First-principles data

At the PBE0-D3(BJ)/SMD//B3LYP-D4 level, water-induced Mo–O bond scission in aqueous MoO₂(OH)-OMoO₂OH (a molecular model of MoO₃) (6 extra explicit H2O, pure water, hydrolysis reaction) (remark: this method missed its lab check; the metal has fewer neighbors than in many solids, so may react far more easily than its film; the metal may hold too few waters; ωB97M-V's barriers on metals are below measured ones; forms with a further bridge, which can be much lower, were left out) shows an effective activation Gibbs energy at 25 °C (maximum rise above the lowest preceding minimum, reactants included) of 58.9 kJ/mol and a log₁₀(k_TST/s⁻¹) per bond (pure H₂O, 25 °C) of 2.5.

According to r2SCAN-D4/SMD//B3LYP-D4, H₃O⁺-mediated Si–N hydrolysis in the SiN_x cluster model Si(NHSiH₃)F₂-NHSiH₃ in aqueous acid (second alternative to the lowest reaction path found, via an associative mechanism, 3 extra explicit waters, c(etchant) = 1 mol/L) (remark: this method missed its lab check; ωB97M-V's Si-N barriers are far below those from measured etch rates) has an effective activation Gibbs energy at 25 °C (maximum rise above the lowest preceding minimum, reactants included) of 55.9 kJ/mol.

According to LC-ωPBE-D3(BJ)/SMD//B3LYP-D4, the splitting of the Si–N linkage of Si(OSiH₃)₂(NH₂)-NHSiH₃ (a molecular model of silicon oxynitride) by the H₂F₃⁻ anion in aqueous media (3 additional explicit water molecules, 1 M etchant, associative mechanism) (remark: this method missed its lab check; probably overstates the barrier, as another protonated group would leave first; ωB97M-V's Si-N barriers are far below those from measured etch rates) has an effective activation Gibbs energy at 25 °C (maximum rise above the lowest preceding minimum, reactants included) of 46.1 kJ/mol and a log10 of the per-bond transition state theory rate in s⁻¹ at 25 °C in 1 M etchant of 4.7.

According to r2SCAN-D4/SMD//B3LYP-D4, the Si(NH₂)₂(OH)-NHSiH₃ + H₃PO₄ reaction in water (Si–N bond breaking, silicon nitride cluster model) (4 additional explicit water molecules, 1 M etchant, associative mechanism) (remark: this method missed its lab check; probably overstates the barrier, as another protonated group would leave first; ωB97M-V's Si-N barriers are far below those from measured etch rates) has an effective activation Gibbs energy at 25 °C (maximum rise above the lowest preceding minimum, reactants included) of 31.8 kJ/mol and a log10 of the per-bond transition state theory rate in s⁻¹ at 25 °C in 1 M etchant of 7.2.